HSE06+D3 predicts that spinel cadmium chromium selenide (remark: D3 may have made this false) has a high-frequency dielectric constant ε$_∞$ of 8.72. In the lab, it shows an electronic permittivity of 9 (spinel, 300 K).
RPBE predicts that periclase (magnesia) has a high-frequency dielectric constant ε$_∞$ of 3.26. Experimentally, it has an electronic permittivity of 2.95 (table mostly at 300 K).
PBE0 gives CoNb2O6 (Pbcn) a high-frequency dielectric constant ε$_∞$ of 4.83.
DFT-PBEsol gives magnesite (magnesium carbonate) (R$\bar{3}$c, #167) a high-frequency dielectric constant ε$_∞$ of 2.82.
DFT-PBE predicts that zinc-blende cuprous bromide has a high-frequency dielectric constant ε$_∞$ of 6.30. Measurements on CuBr (F-43m) find an electronic permittivity of 4.08 (zincblende).
r2SCANh predicts that rock-salt lithium fluoride has a high-frequency dielectric constant ε$_∞$ of 1.97. When it is measured, the electronic permittivity is 1.92 (square of refractive index).
BLYP predicts that 2H-tin(IV) sulfide (remark: it relaxed far from the starting structure) has a high-frequency dielectric constant ε$_∞$ of 4.08. When it is measured, the electronic permittivity is 7.6 (in the basal plane, infrared reflectivity).
DFT-PBEsol predicts that cubic sodium iodide (NaI) (Fm$\bar{3}$m, #225) (r2SCAN+rVV10 optimized structure) (remark: on the structure from r²SCAN+rVV10) has a high-frequency dielectric constant ε$_∞$ of 3.48. Experiment gives it an electronic permittivity of 2.93 (square of refractive index).
DFT-HSE06 gives inverse spinel cobalt gallate (Imma, #74) (r2SCAN-optimized structure) (remark: on the structure from r²SCAN) a high-frequency dielectric constant ε$_∞$ of 3.90.
RPBE gives cubic barium fluoride a high-frequency dielectric constant ε$_∞$ of 2.27. When BaF2 (Fm-3m) is measured, the electronic permittivity is 2.16.
BLYP gives orthorhombic indium(I) bromide (InBr) (Cmcm, #63) (remark: it relaxed far from the starting structure) a high-frequency dielectric constant ε$_∞$ of 2.80. Experiment gives it an electronic permittivity of 6.5.
r2SCAN+rVV10 with independent particles and r2SCAN+rVV10's gap gives rock-salt RbCl (Fm-3m) (on the r2SCAN+rVV10 structure) a high-frequency dielectric constant ε$_∞$ of 2.48. Measurements on it find an electronic permittivity of 2.19.